Computed values

| formula | space group | theory | frequency of the lowest Γ-point optical mode (negative values denote imaginary frequencies) [cm⁻¹] |
|---|---|---|---|
| TiW4 | No. 12 | MACE-MPA-0 (machine-learned potential) | 126.5 |
| W2MoS4Se2 | No. 8 | PET-OMat-S+D3(BJ) (machine-learned potential) | 100.9 |
| ordered Ga0.2Al0.8As | No. 160 | SevenNet-l3i5 (machine-learned potential) | 45.67 |
| Ti2CSi | No. 44 | PET-OMAD-S (machine-learned potential) | 266.6 |